formula; space group; case; method; result
cubic Li₂Cu₆ZrTiTe₈; F4̄3m, cubic; -; HSE; median optical excitation energy 4.819 eV
cubic Na₃TeF; Pm3̄m, cubic; sulfur replacing tellurium, 1/8 substitution; MS-PBEl; median optical excitation energy 6.134 eV
SrSnH6; R-3; -; HSE06+BSE; median optical excitation energy 5.389 eV
tetragonal Ba₃PdO₄; I4/mmm, tetragonal; -; HSE; median optical excitation energy 8.581 eV
cubic SiC₂N₄; Pn3̄m, cubic; -; GGA-PBEsol; median optical excitation energy 5.958 eV
stannite Cu₂HgGeS₄; I4̄2m, tetragonal; -; HSE; median optical excitation energy 5.227 eV
monoclinic ZnHgV₂O₇; C2, monoclinic; -; HSE; median optical excitation energy 7.263 eV
zircon-type lutetium orthovanadate; I4₁/amd, tetragonal; -; r²SCAN; median optical excitation energy 7.272 eV
tetragonal Ba₂Sr₂CuAgSb₂; P4̄m2, tetragonal; -; HSE; median optical excitation energy 1.183 eV
orthorhombic Bi₂SnO₅; Cmc2₁, orthorhombic; -; GGA-PBEsol; median optical excitation energy 6.078 eV
monoclinic AlGaSeSTe; Cc, monoclinic; -; HSE; "median optical excitation energy 6.395 eV; E_mix (ref. Ga₂SeSTe and Al₂SeSTe, both Cc) 7.693 meV/atom"
cubic RbMgBO₃; P2₁3, cubic; -; SCAN; median optical excitation energy 13.34 eV
monoclinic SnSeO₅; C2/c, monoclinic; -; r²SCAN-L; median optical excitation energy 8.911 eV
orthorhombic MgAg₂SiS₄; Fmm2, orthorhombic; -; B1WC; median optical excitation energy 7.378 eV
GaN (gallium nitride); -; -; mBJ; median optical excitation energy 9.218 eV
orthorhombic Ca₄BiTe₂Br; Cccm, orthorhombic; -; sX-LDA; median optical excitation energy 4.567 eV
monoclinic Pb₂MgCdSn₂Se₆; C2, monoclinic; -; HSE; "median optical excitation energy 3.358 eV; E_mix (ref. PbCdSnSe₃ and PbMgSnSe₃, both Imm2) -0.673 meV/atom"
cubic RhPS; P2₁3, cubic; -; HSE06+BSE; median optical excitation energy 4.024 eV
monoclinic NaSbSeS; P2/m, monoclinic; -; HSE; median optical excitation energy 4.240 eV
CsSr2SbO5; Immm; -; GGA-PBEsol; median optical excitation energy 8.784 eV
monoclinic Ba₂BiSbO₆; -; -; HSE; median optical excitation energy 8.498 eV
SnPtS4; C2/m; -; r²SCAN+rVV10; median optical excitation energy 4.185 eV
InGaS3; Cc; -; r²SCAN; median optical excitation energy 6.230 eV
orthorhombic ZnHfN₂; Fdd2, orthorhombic; -; HSE; median optical excitation energy 7.615 eV
monoclinic Zn₂SbPI₂; Pm, monoclinic; -; r²SCAN+D3(BJ); median optical excitation energy 4.825 eV
orthorhombic Mg₂AgInS₄; Fmm2, orthorhombic; -; GGA-PBEsol; median optical excitation energy 5.943 eV
monoclinic Ba₂N₆BrCl; Pm, monoclinic; -; HSE; "median optical excitation energy 9.224 eV; E_mix (ref. BaN₃Cl and BaN₃Br, both P21/m) 3.839 meV/atom"
monoclinic NaSbSe₂; C2/m, monoclinic; -; GGA-PBEsol; median optical excitation energy 3.034 eV
hexagonal AlGaO₃; P6₁, hexagonal; -; HSE; median optical excitation energy 13.18 eV
BaLuCuS3; Cmcm; -; GGA-PBEsol; median optical excitation energy 5.248 eV
Mg2ZrTiO6; R3; -; HSE; "median optical excitation energy 9.570 eV; E_mix (ref. MgTiO₃ and MgZrO₃, both R3c) 13.94 meV/atom"
orthorhombic NaHS (sodium hydrosulfide); Pmc2₁, orthorhombic; -; DD-r²SCANH; median optical excitation energy 10.61 eV